r2SCAN meta-GGA run on Eu5O12Ru2 (space group C2/m) finished: calculated band gap Eg = 0.28 eV
r2SCAN+U run on CaNi4O8 (space group R-3m) finished: calculated minimum direct energy gap = 0.63 eV
GW (G0W0 from r2SCAN) run on ScAlCO (space group P63mc) finished: calculated band gap Eg = 2.58 eV
r2SCAN meta-GGA run on La12O48ScY11(001) slab (space group Cm) finished: specific surface energy = 0.91 J/m2
r2SCAN meta-GGA run on CaIn4LaPd2 (space group Amm2), neutral La vacancy finished: vacancy-induced change in total magnetic moment = 0.00 μ_B
r2SCAN meta-GGA run on AsSe4Y5 (space group Immm) finished: modulus of rigidity (G) = 42 GPa, Young's modulus = 108 GPa
DFT (PBEsol) run on Si3Y (space group I4/mmm) finished: net magnetization = 0.00 μB per atom
a learned potential, on slabs that it relaxed and DFT didn't run on BaS4Sn3 (space group Pm) finished: mean surface energy γ of the equilibrium morphology (slabs relaxed by ML force field, not by DFT) = 0.522 J/m2, Wulff area fraction of the main facet family from slabs relaxed with a machine-learning potential but not with DFT = 28 %, flatness of the Wulff construction from slabs optimized with a machine-learned interatomic potential and not with DFT = 1, elongation of the equilibrium crystal shape from slabs relaxed with a machine-learned potential rather than DFT = 1.28, Wulff particle sphericity Ψ (surface slabs relaxed by a machine-learning force field, not DFT) = 0.93
HSE06 (on a learned potential's structures, which DFT didn't relax again where its forces were small, with any size correction from that potential's own relaxations, and in HSE06's lattice) run on 2H-barium manganese trioxide (space group P63/mmc) finished: HSE06-calculated migration energy Em of H_i along the easiest route = 1.021 eV
r2SCAN meta-GGA run on Ti4FeSb2 (space group I4/mcm) finished: volume per atom = 18.6 Å3/atom
the study of doping limits (r2SCAN+rVV10, against HSE06's band edges) run on HgSnTe4Tl2 (space group I-42m) finished: upper limit of the Fermi level under n-type doping, measured down from the CBM = -0.166 eV
r2SCAN meta-GGA run on CuLa5Ni4O20Sr5 (space group P1), interstitial N finished: E_bind (single N interstitial) = -2.61 eV, change in cell volume induced by one extra nitrogen atom = 11.2 Å³, Δμ_tot of the cell upon incorporation of a single N atom = -1 μ_B
HSE06, as a correction to r2SCAN run on tristrontium aluminate(01-12) slab (space group R-3m) (remark: the crystal distorts in a learned potential) finished: ionisation energy (IE) of the most stable crystal face calculated with HSE06 = 4.40 eV, HSE06 electron affinity = -0.53 eV
r2SCAN meta-GGA run on CdCu2Se3SiTe (space group Cm) finished: enthalpy of formation = -0.40 eV/atom
the study of doping limits (r2SCAN, against HSE06's band edges) run on BiCa2O6V (space group Cmc21) finished: upper limit of the Fermi level under n-type doping, measured down from the CBM = 0.94 eV, p-type dopability limit above the valence band edge = 0.63 eV
HISS run on pyrite-type MgSe2 (space group Pa-3) finished: calculated HISS band gap = 3.09 eV, calculated HISS minimum direct gap minus fundamental gap = 0.18 eV